DFT results

rVV10 gives Ti<sub>3</sub>S<sub>4</sub>Se<sub>2</sub> [Cm] a bulk modulus of 40 GPa. SOGGA11 gives In<sub>4</sub>AlGaN<sub>6</sub> [Pm] a bulk modulus of 149 GPa. PET-MAD-S 1.6 (machine-learned potential) predicts that InGa5As6 [R3] has a bulk modulus of 61 GPa. SevenNet-l3i5 (machine-learned potential) gives Cs2KOI [P4/mmm] a bulk modulus of 17 GPa.